* gaseous nPrOH, name: 1-propanol: G0W0@ωB97X-D3(BJ)//ωB97X-D3(BJ) (remark: not checked against measurements) vertical ionization energy from occupied level 10 (counted from the HOMO, degenerate levels as one) 22.3 eV, vertical ionization energy from occupied level 11 (counted from the HOMO, degenerate levels as one) 25.0 eV, vertical ionization energy from occupied level 12 (counted from the HOMO, degenerate levels as one) 31.8 eV
* gaseous GeMe2(OH)2, name: dihydroxydimethylgermane: G0W0@ωB97X-D3(BJ)//ωB97X-D3(BJ) (remark: not checked against measurements) vertical ionization energy from occupied level 10 (counted from the HOMO, degenerate levels as one) 22.6 eV, vertical ionization energy from occupied level 11 (counted from the HOMO, degenerate levels as one) 23.1 eV, vertical ionization energy from occupied level 12 (counted from the HOMO, degenerate levels as one) 30.5 eV
* gaseous PCl2(SMe), name: dichloro(methanethiolato)phosphine: G0W0@ωB97X-D3(BJ)//ωB97X-D3(BJ) (remark: not checked against measurements) vertical ionization energy from occupied level 10 (counted from the HOMO, degenerate levels as one) 21.8 eV, vertical ionization energy from occupied level 11 (counted from the HOMO, degenerate levels as one) 24.8 eV, vertical ionization energy from occupied level 12 (counted from the HOMO, degenerate levels as one) 25.3 eV, vertical ionization energy from occupied level 13 (counted from the HOMO, degenerate levels as one) 26.8 eV